Simulation summary

- amorphous InGaZnO4 of low density (5.24 g/cm³), O atom (bonded to 3 Ga; 3.68 Å from the defect) at an O vacancy (charge +2; the missing O was bonded to 1 Ga and 3 Zn; nearest metals Zn at 1.8 Å, Ga at 2.0 Å, Zn at 2.8 Å, Zn at 2.8 Å and In at 3.5 Å): HSE06 on r2SCAN geometries (remark: such values missed their lab check; a learned potential made the glass; includes a lasting rearrangement of the glass) oxygen-17 quadrupolar coupling C_Q 6.32 MHz